DFT results

r2SCAN on HSE06 geometries predicts that a complex of an aluminum-for-zirconium substitution and a lanthanum-for-zirconium substitution in HfZrO$_{4}$ (No. 7) (polar orthorhombic phase, Hf and Zr in alternate (001) planes, charge -1, spin 1/2, about C1 symmetry, nucleus: O with 1 O at 2.09 Å, 2 Hf at 2.14 to 2.21 Å and 1 Zr at 2.15 Å, with the most spin) (remark: this charge is never the stable one) has an oxygen-17 quadrupole coupling constant (QCC) of -7.59 MHz and a N↑ − N↓ in the atom's Voronoi cell of 0.483 electrons.
RPBE on rescaled rev-vdW-DF2 geometries gives atomic F adsorbed as a layer on the Ni- and Si-terminated (010) face of NiSi (axes b < a < c, 5.2 F atoms/nm²) (remark: the same calculation in rev-vdW-DF2 missed its lab check on pure metals) an average F adsorption energy referenced to gaseous HF less half a H$_{2}$ molecule, negative if exothermic of -1.39 eV.
ωB97M-V/C-PCM//B3LYP-D4 gives the aqueous cleavage of the Ge-O bond of Ge(GeH3)3-OGeH3 (a cluster model of germanium's native oxide) by F⁻ (plus 3 explicit H2O, etchant conc. 1 M, proceeding associatively) (remark: this method missed its lab check) a ΔG(separated reactants → reactant complex) at 25 °C of 39.8 kJ/mol, a G$_{rel}$ of the intermediate (adduct, 25 °C, separated reactants as reference) of 38.1 kJ/mol and a product-complex free energy at 25 °C, referenced to the free reactants of 49.4 kJ/mol.
PBE0-D3(BJ)//ωB97X-D3(BJ) predicts that the reactant complex of the gas-phase reaction MoCp2 + Si(NH2)(OSiH3)3 → MoH(NHSi(OSiH3)3)Cp2 (triplet; second reactant: a molecular model of an amino group on oxide; surface modeled: silicon oxynitride) (remark: not checked against measurements) has a H$_{rel}$ (298 K, separated reactants as zero) of -33.6 kJ/mol.
HSE gives V_O + H near the interface of a-Al$_{2}$O$_{3}$ on a-SiO$_{2}$ (5.2 Å into the a-Al$_{2}$O$_{3}$ from interface 1) (remark: one site in one model; includes a wider rearrangement of the stack; the carrier is trapped on other atoms nearby; its depth differs with its charge; not checked against measurements) a H binding energy at fixed charge state q = +1 (free-atom reference, positive = bound) of 3.56 eV.
r2SCAN on HSE06 geometries predicts that a complex of a phosphorus-for-silicon substitution and the hydrogen interstitial in ZrSiO$_{4}$ (No. 141) (charge -1, spin 1/2, about C1 symmetry, nucleus: P with 1 H at 1.38 Å and 4 O at 1.58 to 1.71 Å, part of the defect, 3.83 Å from the atom with the most spin) (remark: this charge is never the stable one; the isotropic part lacks core polarization) has an A$_{iso}$(³¹P) of 11.3 MHz and a dipolar ³¹P hyperfine coupling T (A∥ = A$_{iso}$ + 2T) of 3.81 MHz.
rev-vdW-DF2 gives an ordered monolayer of the phosphonic acid C11H25O4P (R-PO(OH)2 → RPO3H* + ½ H2, R = 11-hydroxyundecyl) on pristine (111) facet of Ir (coverage 4.49 molecules nm⁻², 2 per surface cell) (remark: this kind of calculation missed its lab check; such changes were mostly too negative) a work function difference (coated minus uncoated) of -3.05 eV.
HSE predicts that Pt on Ga's site in zinc-blende GaAs (F-43m) (charge 0, spin 3/2, about Td symmetry, nucleus: As with 4 Ga at 2.45 to 2.46 Å, 10.12 Å from the atom with the most spin, mean of 12 alike) (remark: the ground state is unsure; the isotropic part lacks core polarization; in a test radical the isotropic part was over 25% off the all-electron value) has a ⁷⁵As isotropic hyperfine coupling constant a$_{iso}$ of 3.75 MHz and a ⁷⁵As anisotropic HFCC (A∥ − A$_{iso}$)/2 of 0.70 MHz.
r²SCAN gives Ca on Y's site next to N on O's site in cubic Y2O3 (Ia-3) (in its lowest form at each charge) (remark: not checked against measurements) a charge-state +1 relaxation volume, Fermi level pinned to the valence band edge of 4.0 Å³ and a relaxation volume for q = +1, E$_{F}$ at the CBM of 8.4 Å³.
HSE predicts that a complex of a lanthanum-for-hafnium substitution and a tungsten-for-hafnium substitution in baddeleyite-type HfO$_{2}$ (energetically preferred configuration in each charge state) (remark: not checked against measurements) has a donor level (+1/0) above E$_{v}$ of 3.10 eV, a shift per unit pressure of the (+1/0) defect level measured from the valence band edge, E$_{T}$ − E$_{V}$ of -2 meV/GPa and a pressure coefficient of the depth of the (+1/0) charge transition level below the conduction band edge of 2 meV/GPa.
rev-vdW-DF2 predicts that MoO$_{2}$Cl$_{2}$* dissociation to MoO$_{2}$Cl* + Cl* on CH$_{3}$/Mo(321) with 7.2 CH$_{3}$ species/nm² (1.11 nm² surface supercell) (remark: this method missed its lab check on clean surfaces' barriers; the layer rearranges into a higher form than its reference, and a lower one may exist; the barrier may be too high, as the path starts above the reactants' lowest state; the search may have missed a lower arrangement of the layer; no saddle was found on the path) has an energy barrier of the proposed pathway from the adsorbed reactant of 0.50 eV.
ωB97X-D3(BJ) predicts that the reactant complex of the gas-phase reaction MoO2(acac)2 + SiH(NH2)3 → MoH(O)2(acac) + Si(NH2)3(OC(CH3)(CHC(O)(CH3))) (singlet; second reactant: a molecular model of a hydride on nitride; surface modeled: silicon nitride; acac: acetylacetonate) has a r_Mo–O (bond cleaved in the reaction) of 2.00 Å, a Mayer bond order (MBO) of the Mo–O bond cleaved during the reaction of 1.02, a r_Si–H (bond cleaved in the reaction) of 1.50 Å, a Mayer bond order (MBO) of the Si–H bond cleaved during the reaction of 0.95, a Mo–H separation for the bond created by the reaction of 6.15 Å and a Mo–H Mayer BO (bond made in the reaction) of 0.00.
r2SCAN+rVV10//rev-vdW-DF2 gives the reaction Hf(CH3O)(MeCp)2(NH2)* → Hf(MeCp)2(NH2)* + CH3O* on Hf/N-terminated HfN(100) (remark: this method puts whole depositions too far uphill) a surface reaction energy ΔE, each adsorbate in its own cell of 0.34 eV.
TASK gives V_O + N near the interface of a-HfO$_{2}$ on a-In$_{2}$O$_{3}$ (1.0 Å into the a-HfO$_{2}$ from interface 1) (remark: one site in one model; a metastable level in HSE06; the defect moves or rebonds away from this site; includes a wider rearrangement of the stack; the same calculation in HSE06 missed its lab check) a thermodynamic transition level ε(+4/+3) relative to the valence band maximum of amorphous In$_{2}$O$_{3}$ of 1.32 eV.
HSE06-D3(BJ) on r2SCAN+rVV10 geometries gives a bilayer of α-In2Se3-type In2Te3 (fourfold side down) on α-In2Se3-type In2Te3 (fourfold side up) sliding from AcBbA BcCaB to AcBbA CaAbC stacking (sites lettered from the bottom, anions in capitals) (remark: not checked against measurements; a layer's own planes slip at some shifts, so it may keep its form only by symmetry) a change in the electrostatic potential rise from the vacuum below to the vacuum above of 58.0 mV and a switchable 2D polarisation (half the magnitude of the change in vertical dipole per unit area) of 0.257 pC/m.
HISS gives interstitial H near the interface of amorphous Al2O3 on amorphous Si3N4 (3.8 Å into the amorphous Si3N4 from interface 2, bonded to 1 N at charge +1, bonded to 1 Si at charge -1) (remark: one site in one model; a metastable level in HSE06; its rebonding leaves an atom further out short of a bond; the H stays a proton, with its electrons on the stack's own atoms; the same calculation in HSE06 missed its lab check) a thermodynamic transition level ε(+1/0) relative to the valence band maximum of amorphous Si$_{3}$N$_{4}$ of 3.77 eV.